Calculated properties

pyrite FeS2 [Pa-3]
functional: HSEsol
ΘD: 761 K
measured: Debye temperature 630 K (calorimetric, Debye fit near T/theta = 0.3)

trirutile-type nickel tantalate
functional: r2SCAN0
ΘD: 519 K

rock-salt cadmium monoxide
functional: PBE0
ΘD: 364 K
measured: Debye temperature 450 K

lithium orthomolybdate [R-3]
functional: HSE06+D3
ΘD: 345 K

rock-salt potassium iodide
functional: HSE06+D3
ΘD: 142 K
measured: Debye temperature 132 K (cubic)

lithium hydride [Fm-3m]
functional: HSEsol
ΘD: 1213 K
measured: Debye temperature 1190 K (calorimetric, 7LiH, low-temperature value)

MAX-phase Ti2GeC
functional: HSEsol
ΘD: 655 K
measured: Debye temperature 625 K (211 MAX phase, calorimetric)

NaCl-type potassium bromide
functional: B3LYP
ΘD: 170 K
measured: Debye temperature 171 K (calorimetric)